| Formula | Space group | Case | Functional | Remark | Result |
|---|---|---|---|---|---|
| Co1 Si2 | Fm3̄m | freestanding 1.24-nm-thick (100)-oriented thin film, thickness 9 atomic layers, two Si-terminated surfaces, plus an ordered top-side O adlayer, areal density 7.1 at./nm² | r2SCAN | magnetic here, unlike the bulk, perhaps spuriously | O height above the topmost atom of the film 1.13 Å; shortest O(ads)–Si interatomic distance 1.72 Å |
| amorphous In-Zn oxide (In:Zn = 2:1) | - | O atom (bonded to 4 Zn at 1.89 to 2.02 Å), defect-free, quenched sample 3 | r²SCAN with semicore states | such values missed their lab check; a learned potential made the glass | C_Q(¹⁷O) 2.06 MHz |